DFT results

Within r2SCAN on r2SCAN+rVV10 geometries, an F atom (in F5Mo; bonded to Mo; F-Mo 1.87 Å) of reacted MoF6 (split into F5Mo (on O) and F (on Hf)) on aminated monoclinic HfO2(001) slab with 3.8 NH2 and 3.8 OH per nm², both in bridge sites (areal coverage of 0.95 per square nanometer) (remark: the surface is metastable, as it has a lower form; other products may be lower) is found to have a Bader charge of F (ground state) of -0.60 e.